With r2SCAN meta-GGA, we obtain for tetragonal strontium titanium oxide (+2% uniaxial strain along [001], other dimensions held) an energy relative to the unstrained structure of 4.759 meV/atom and a uniaxial stress σ (positive in tension) of 6.220 GPa.
Calculations on LiKTe (No. 129) (+1.5% biaxial strain in the (001) plane) with rev-vdW-DF2 yield an energy relative to the unstrained structure of 1.430 meV/atom and a half-trace of the in-plane stress tensor (compression negative) of 0.567 GPa.
Calculations on ordered Cd0.5Zn0.5S0.75Se0.25 (No. 156) (+3% biaxial strain in the (0001) plane) with Stillinger-Weber (force field) yield an energy relative to the unstrained structure of 18.29 meV/atom and a half-trace of the in-plane stress tensor (compression negative) of 4.126 GPa.
With DFT-LDA, we obtain for CuAu-ordered Ga2AsSb (P-4m2) (+3% uniaxial strain along [001]) an energy relative to the unstrained structure of 4.926 meV/atom and a uniaxial stress σ (positive in tension) of 2.206 GPa.
With r2SCAN meta-GGA, we obtain for ordered Hf0.5Zr0.5WP2 (No. 25) (-1.5% biaxial strain in the (010) plane) an energy relative to the unstrained structure of 7.857 meV/atom and a half-trace of the in-plane stress tensor (compression negative) of -5.207 GPa.
Calculations on Zn8Cu5 (No. 217) (+1% biaxial strain in the (001) plane) with PET-OMat-S (machine-learned potential) yield an energy relative to the unstrained structure of 1.363 meV/atom and a half-trace of the in-plane stress tensor (compression negative) of 1.624 GPa.
Calculations on Hg6S2Se3Te (No. 156) (+1% biaxial strain in the (0001) plane) with Stillinger-Weber (force field) yield an energy relative to the unstrained structure of 1.422 meV/atom and a half-trace of the in-plane stress tensor (compression negative) of 0.817 GPa.
With PBE+D3(BJ), we obtain for trigonal Te (P3221) (+3.6% uniaxial strain along [0001]) an energy relative to the unstrained structure of 7.222 meV/atom and a uniaxial stress σ (positive in tension) of 2.102 GPa.
With rigid-ion Morse (force field), we obtain for MgZnAl4O8 (F-43m) (+2.4% biaxial strain in the (001) plane) an energy relative to the unstrained structure of 6.729 meV/atom and a half-trace of the in-plane stress tensor (compression negative) of 4.665 GPa.
With DFT (PBE), we obtain for Mg2SO (No. 123) (+1% biaxial strain in the (001) plane, other dimensions held) an energy relative to the unstrained structure of 1.835 meV/atom and a half-trace of the in-plane stress tensor (compression negative) of 2.152 GPa.
With DFT-LDA, we obtain for titania(B) (No. 12) (+2.4% biaxial strain in the (001) plane) an energy relative to the unstrained structure of 15.89 meV/atom and a half-trace of the in-plane stress tensor (compression negative) of 8.788 GPa.
Calculations on wurtzite aluminium nitride (No. 186) (-0.8% biaxial strain in the (0001) plane) with AM05 yield an energy relative to the unstrained structure of 1.940 meV/atom and a half-trace of the in-plane stress tensor (compression negative) of -3.753 GPa.
With PET-OMat-S (machine-learned potential), we obtain for CoPdNi2 (C2/m) (+2% uniaxial strain along [100], other dimensions held) an energy relative to the unstrained structure of 4.616 meV/atom and a uniaxial stress σ (positive in tension) of 6.031 GPa.
With MACE-MPA-0 (machine-learned potential), we obtain for MnFe2Ga (I4/mmm) (+0.75% biaxial strain in the (001) plane) an energy relative to the unstrained structure of 0.316 meV/atom and a half-trace of the in-plane stress tensor (compression negative) of 0.594 GPa.
With WC, we obtain for Al3ScZn2O8 (No. 166) (+1.6% biaxial strain in the (0001) plane, other dimensions held) an energy relative to the unstrained structure of 6.867 meV/atom and a half-trace of the in-plane stress tensor (compression negative) of 6.629 GPa.
With MACE-MPA-0 (machine-learned potential), we obtain for InScO3 (No. 161) (+1% biaxial strain in the (10-10) plane) an energy relative to the unstrained structure of 1.972 meV/atom and a half-trace of the in-plane stress tensor (compression negative) of 2.482 GPa.
Calculations on ordered Ba0.5Sr0.5Hf0.5Zr0.5O3 (No. 166) (+2% uniaxial strain along [1-100]) with DFT (PBEsol) yield an energy relative to the unstrained structure of 3.942 meV/atom and a uniaxial stress σ (positive in tension) of 4.607 GPa.
With PET-OMAD-S (machine-learned potential), we obtain for Co3FeY2B4 (No. 21) (+2.4% uniaxial strain along [001]) an energy relative to the unstrained structure of 5.984 meV/atom and a uniaxial stress σ (positive in tension) of 6.847 GPa.
Calculations on c-boron nitride (-1.5% biaxial strain in the (111) plane) with GFN1-xTB (tight binding) yield an energy relative to the unstrained structure of 8.993 meV/atom and a half-trace of the in-plane stress tensor (compression negative) of -16.82 GPa.
Calculations on ordered Ge0.75Si0.25O2 (No. 3) (+1% biaxial strain in the (001) plane, other dimensions held) with rigid-ion Morse (force field) yield an energy relative to the unstrained structure of 2.709 meV/atom and a half-trace of the in-plane stress tensor (compression negative) of 4.541 GPa.
Calculations on Ni7Pd (No. 47) (-0.75% biaxial strain in the (001) plane) with SevenNet-0 (machine-learned potential) yield an energy relative to the unstrained structure of 1.351 meV/atom and a half-trace of the in-plane stress tensor (compression negative) of -2.533 GPa.
Calculations on a 2D form of SnZrS2Se2 (+1% uniaxial strain along a shortest lattice vector) with PET-OMat-S (machine-learned potential) yield an energy relative to the unstrained structure of 0.713 meV/atom and a σ2D (uniaxial, tensile positive) of 0.553 N/m.
With CHGNet 0.3.0 (machine-learned potential), we obtain for FeCoB2 (Pmn21) (+3% uniaxial strain along [010]) an energy relative to the unstrained structure of 2.972 meV/atom and a uniaxial stress σ (positive in tension) of 3.859 GPa.
Calculations on ordered Zr0.25Ti0.75Si2 (No. 21) (-2% uniaxial strain along [100]) with PET-OMat-S (machine-learned potential) yield an energy relative to the unstrained structure of 4.631 meV/atom and a uniaxial stress σ (positive in tension) of -5.153 GPa.
Calculations on a sheet of WMoS4 (+1.5% uniaxial strain in its plane, at right angles to a shortest lattice vector, other dimensions held) with DFT (PBE) yield an energy relative to the unstrained structure of 2.825 meV/atom and a σ2D (uniaxial, tensile positive) of 1.994 N/m.
Calculations on SnSeN2S (I-4m2) (+2% uniaxial strain along [110]) with DFT (PBEsol) yield an energy relative to the unstrained structure of 2.043 meV/atom and a uniaxial stress σ (positive in tension) of 2.333 GPa.
Calculations on HfZr2TiO8 (C222) (-1% biaxial strain in the (001) plane) with PET-OMat-S (machine-learned potential) yield an energy relative to the unstrained structure of 1.606 meV/atom and a half-trace of the in-plane stress tensor (compression negative) of -1.835 GPa.
Calculations on ordered Hf0.75Zr0.25O2 (No. 111) (+2.4% biaxial strain in the (001) plane) with CHGNet 0.3.0 (machine-learned potential) yield an energy relative to the unstrained structure of 19.57 meV/atom and a half-trace of the in-plane stress tensor (compression negative) of 11.17 GPa.
Calculations on Zr2Pb4Sb2O13 (No. 44) (-2.4% uniaxial strain along [100]) with r2SCAN meta-GGA yield an energy relative to the unstrained structure of 5.721 meV/atom and a uniaxial stress σ (positive in tension) of -5.123 GPa.
With MACE-MPA-0 (machine-learned potential), we obtain for ZnPdO2 (Pmna) (-2% biaxial strain in the (010) plane) an energy relative to the unstrained structure of 4.958 meV/atom and a half-trace of the in-plane stress tensor (compression negative) of -3.116 GPa.
Calculations on Hf2N (P42/mnm) (+2% biaxial strain in the (001) plane) with PET-OMat-S (machine-learned potential) yield an energy relative to the unstrained structure of 13.33 meV/atom and a half-trace of the in-plane stress tensor (compression negative) of 6.721 GPa.
Calculations on ordered NiGe0.25Si0.75 (No. 6) (+2.25% shear strain between [100] and [001]) with PET-OMat-S (machine-learned potential) yield an energy relative to the unstrained structure of 2.372 meV/atom and a shear stress of 2.673 GPa.